Calculated properties

Ca₂PtRhSi₂ in P2₁/m was studied in AM05, where its DOS near E_F (about ±0.4 eV) equals 0.567 states/eV per atom.
Co₄Sb₃Sc₈Sn in Cm was studied in hybrid DFT (HSE06), where its DOS near E_F (about ±0.4 eV) equals 0.213 states/eV per atom.
Within DFT (r2SCAN), C₂N₄Ti₃Zr₃ in Pmm2 is found to have a DOS near E_F (about ±0.4 eV) of 0.329 states/eV per atom.
OV in R3̄m (starting from the R3̄m structure) was studied in WC, where its DOS near E_F (about ±0.4 eV) equals 0.682 states/eV per atom.
Within WC, Au8Ba2Bi3Sb in Pm is found to have a DOS near E_F (about ±0.4 eV) of 0.307 states/eV per atom.
Within DFT (PBEsol), AgCo₉Cu₂ in P1̄ (P1̄ chemical order, 50% hetero-pairs) is found to have a DOS near E_F (about ±0.4 eV) of 1.180 states/eV per atom, a spin polarization around the Fermi energy of -72.38 %, a maximum spin magnetic moment on a single atom of 1.713 μ_B and a relative energy E_rel (reference: C2/m ordering) of 0.754 meV/atom.
Within BEEF-vdW, CoAl2 in Fddd is found to have a DOS near E_F (about ±0.4 eV) of 0.657 states/eV per atom.
Within rev-vdW-DF2, PdPt₃Se₈ in R3̄m (shear strain of +3.6% between the [112̄0] and [0001] directions) is found to have a DOS near E_F (about ±0.4 eV) of 0.215 states/eV per atom, a strain-induced change in total energy of 0.434 meV/atom and a shearing stress of 0.170 GPa.